Computed values

t-HfO2:Lu (P42/nmc) with 6.25% Lu on the cation sublattice and 1.56% charge-compensating V_O on the O sublattice, stress-free, one quasi-random Hf30Lu2O63 cell
functional: PBEsol
remark: not checked against measurements
mean optical permittivity: 5.13

(101)-oriented α-cristobalite SiO2 with a single-silanol surface concentration of 4.9 × 10¹⁴ cm⁻², N atom (in C6H20HfN3O3Sn; bonded to 2 C and Sn; one of 2 alike) of the adsorbed product of the step Hf-O-H* + Sn(NMe2)4 → Hf-O-Sn(NMe2)3* + HNMe2 (earlier: HfCl4 binds at O-H and loses Cl as HCl, then H2O replaces the grafted group's Cl with OH, releasing HCl (three times)), coverage 0.61 per nm²
functional: r2SCAN ΔSCF on r2SCAN+rVV10 geometries
remark: not checked against measurements; the product may have lower forms
core-level N 1s binding-energy shift (relative to N bonded to 2 C and Sn in gaseous Sn(NMe2)4): 0.72 eV
initial-state part of the N 1s shift (relative to N bonded to 2 C and Sn in gaseous Sn(NMe2)4): 1.17 eV
final-state (screening) part of the N 1s shift (relative to N bonded to 2 C and Sn in gaseous Sn(NMe2)4): -0.45 eV

amorphous In-Ga-Zn oxide (In:Ga:Zn = 4:1:1), O atom (bonded to 3 In at 2.04 to 2.10 Å), defect-free, quenched sample 3
functional: LAK on r2SCAN geometries
remark: such values missed their lab check; a learned potential made the glass
quadrupole coupling C_Q of ¹⁷O: 4.45 MHz

initially bare Pt(110), after adsorbing 4.6 Cl per nm², removal of one surface atom as Pt(g), 0.87 nm² cell
functional: RPBE//r2SCAN+rVV10
remark: not checked against measurements; an upper bound
removal energy (at the easiest site found, with any ligands taken from the surface): 4.77 eV

gaseous SiMe2(nPr)⁻, singlet, anion of: dimethyl(propyl)silicon
functional: ωB97X-D3(BJ)
Si-C distance (center to ligand): 1.951 Å
smallest C-Si-C angle: 97 degrees
largest C-Si-C angle: 98 degrees

gaseous AlF(NH2), name: amidofluoroaluminium
functional: CCSD(T)//ωB97X-D3(BJ)
remark: not checked against measurements
vertical ionization energy: 8.54 eV
adiabatic ionization energy: 7.59 eV
vertical electron affinity: 1.20 eV
adiabatic electron affinity: 1.48 eV
anion vertical detachment energy: 1.77 eV

C in place of one Mo atom in the top plane of the Mo(100) surface, C relaxes off the site
functional: rev-vdW-DF2
remark: this method missed its lab check on pure metals; metastable, as the impurity lies lower away from the site
substitution energy (C taken from gaseous CH4 minus 2 H2, Mo returned to solid Mo): 0.86 eV
segregation energy (from the like site 4.6 Å deep, negative if this site is favored): -2.75 eV

wurtzite AlN with Be on 18.8% of the cation sites and compensating vacancies on 6.25% of the N sites, stress-free, one quasi-random Al39Be9N45 cell, single domain
functional: r2SCAN+rVV10
remark: not checked against measurements
elastic constant C11: 345 GPa
elastic constant C12: 127 GPa
elastic constant C13: 103 GPa
elastic constant C33: 324 GPa
elastic constant C44: 105 GPa

single NH3 molecule on a suspended graphene membrane with one hydrogen-passivated pore (ten atoms of two fused rings removed, 8 edge sites, one H per site)
functional: transition-state theory on r2SCAN+rVV10
remark: not checked against measurements; rough, by a factor of ten or more; no tunnelling
log10 of the rate of crossing the barrier through the sheet in s⁻¹ (per opening, from the gas at 1 bar, 25 °C): 3.4
log10 of the prefactor for crossing the barrier through the sheet in s⁻¹ (per opening, from the gas at 1 bar, 25 °C): 4.8
log10 of the rate of crossing the barrier through the sheet in s⁻¹ (per opening, from the gas at 1 bar, 400 °C): 4.9
log10 of the prefactor for crossing the barrier through the sheet in s⁻¹ (per opening, from the gas at 1 bar, 400 °C): 5.6

MgNi2P (space group Pnma), r2SCAN structure, axes c < b < a
functional: HSE06 + Boltzmann transport with a constant relaxation time
remark: the same calculation in r2SCAN missed its lab check on Hall coefficients for a constant mean free path; a component's sign depends on the scattering that is assumed; so anisotropic that a polycrystal's value can lie far from the mean
ordinary weak-field Hall coefficient at 295 K (negative if electron-like) (field along a): -2.62 ×10⁻¹⁰ m³/C
ordinary weak-field Hall coefficient at 295 K (negative if electron-like) (field along b): -4.28 ×10⁻¹⁰ m³/C
ordinary weak-field Hall coefficient at 295 K (negative if electron-like) (field along c): 4.97 ×10⁻¹⁰ m³/C
ordinary weak-field Hall coefficient at 295 K (negative if electron-like) (averaged over directions): -0.642 ×10⁻¹⁰ m³/C

4H-silicon carbide (space group P63mc), S_{C} center, 4H polytype, hexagonal (h) C site, charge +2, no free-carrier scattering, 1e20 defects/cm³
functional: PBEsol (partly with r2SCAN force constants) + T-matrix and Boltzmann transport
remark: the same calculation in r2SCAN missed its lab check on dopants that give free carriers; the defect's scattering is probably a little low
mean phonon-defect scattering rate (2 THz): 0.085 ns⁻¹
mean phonon-defect scattering rate (3 THz): 0.50 ns⁻¹
mean phonon-defect scattering rate (4 THz): 2.0 ns⁻¹
mean phonon-defect scattering rate (6 THz): 45 ns⁻¹
mean phonon-defect scattering rate (8 THz): 120 ns⁻¹
mean phonon-defect scattering rate (12 THz): 58 ns⁻¹

amorphous In-Ga oxide (In:Ga = 1:1), In atom (neighbours O at 2.07, 2.19, 2.22 and 2.60 Å; nearest metal Ga at 2.89 Å; 3.34 Å from the defect) with the most spin in its sphere at an O vacancy holding one H (charge 0; as H on metal; the missing O was bonded to 3 In; nearest metals In at 1.9 Å, In at 2.1 Å, Ga at 3.2 Å, In at 3.3 Å and In at 3.5 Å)
functional: r2SCAN
remark: a learned potential made the glass; it may ionize in a larger cell; this form is never the stable one in HSE06
net s spin on the atom (in its PAW sphere): 0.234 electrons
net p spin on the atom (in its PAW sphere): 0.066 electrons
net d spin on the atom (in its PAW sphere): 0.002 electrons